DFT results

| Formula | Symmetry | Theory | Result |
|---|---|---|---|
| AlCuPt | C2/m, No. 12 | r2SCAN meta-GGA | elastic stiffness constant C44 69.3 GPa; elastic stiffness constant C55 44.2 GPa; elastic stiffness constant C66 86.6 GPa; elastic stiffness constant C15 38.7 GPa; elastic stiffness constant C25 -14.1 GPa; elastic stiffness constant C35 -28.7 GPa |
| SrO2 | C2/c | r2SCAN meta-GGA | average QTAIM atomic volume of Sr 16.4 Å3; average QTAIM atomic volume of O 13.8 Å3 |
| F9Fe3K | Amm2, No. 38 | r2SCAN+U | minimum iron–fluorine bond distance d_min 1.88 angstrom; minimum potassium–fluorine bond distance d_min 2.72 angstrom |
| Dy5Ni2Sb | I4/mcm, No. 140 | r2SCAN meta-GGA | elastic shear modulus 24.7 GPa; tensile modulus 66.1 GPa; Poisson's ratio 0.34; theoretical density 9.12 g/cm3; bulk modulus under hydrostatic loading 68.5 GPa; universal elastic anisotropy (AU) 0.64 |